First-principles data

GaNaOSe [Pmc2_1] was studied in r2SCAN meta-GGA, where its energy separation between the two highest valence bands equals 0.00 eV.